Simulation summary

r2SCAN+rVV10 gives Mn2RhTe6 (P-31m) a monolayer total magnetic moment of 5.65 μB per formula unit, a geometric thickness of one layer (without vdW radii) of 3.11 Å, a strain ε of the layer when freed from the bulk of -4.8 %, a stacking period per layer in the parent crystal of 5.70 Å and a shortest interlayer contact of 3.63 Å.
r2SCAN+rVV10 predicts that Sr2CaZn2Ge2 (R-3m) has a monolayer total magnetic moment of 1.88 μB per formula unit, a geometric thickness of one layer (without vdW radii) of 8.41 Å, a strain ε of the layer when freed from the bulk of 0.2 %, a stacking period per layer in the parent crystal of 12.23 Å and a shortest interlayer contact of 4.47 Å.
r2SCAN+rVV10 predicts that CoCrTe4 (P2/m) has a monolayer total magnetic moment of 2.84 μB per formula unit, a geometric thickness of one layer (without vdW radii) of 3.29 Å, a stacking period per layer in the parent crystal of 5.79 Å and a shortest interlayer contact of 3.61 Å.
r2SCAN+rVV10 gives MnZrSe4 (C2/m) a monolayer total magnetic moment of 3.02 μB per formula unit, a geometric thickness of one layer (without vdW radii) of 3.12 Å, a stacking period per layer in the parent crystal of 6.07 Å and a shortest interlayer contact of 3.58 Å.
r2SCAN+rVV10 predicts that TaSeS (R3m) has a monolayer total magnetic moment of 0.71 μB per formula unit, a geometric thickness of one layer (without vdW radii) of 3.21 Å, a strain ε of the layer when freed from the bulk of 0.0 %, a stacking period per layer in the parent crystal of 6.34 Å and a shortest interlayer contact of 3.69 Å.
r2SCAN+U+rVV10 gives Mn2VBr6 (C2/m) a monolayer total magnetic moment of 7 μB per formula unit, a geometric thickness of one layer (without vdW radii) of 3.05 Å, a strain ε of the layer when freed from the bulk of 0.0 %, a stacking period per layer in the parent crystal of 6.25 Å and a shortest interlayer contact of 3.89 Å.
r2SCAN+rVV10 predicts that Cr2TiTe6 (C2/m) has a monolayer total magnetic moment of 5.41 μB per formula unit, a geometric thickness of one layer (without vdW radii) of 3.50 Å, a strain ε of the layer when freed from the bulk of -1.7 %, a stacking period per layer in the parent crystal of 6.65 Å and a shortest interlayer contact of 3.90 Å.
r2SCAN+rVV10 predicts that Pt2IrSe6 (C2/m) has a monolayer total magnetic moment of 0.93 μB per formula unit, a geometric thickness of one layer (without vdW radii) of 2.71 Å, a stacking period per layer in the parent crystal of 5.53 Å and a shortest interlayer contact of 3.54 Å.